Computed values

PBEsol predicts that cubic perovskite MnLaO3 has a total magnetic moment per atom of 0.68 Bohr magnetons per atom.
r2SCAN predicts that a 2D form of TiSTe (+2% biaxial strain in its plane) (remark: doubtful: so small a gap may close between the k-points) has a computed band gap of 0.09 eV.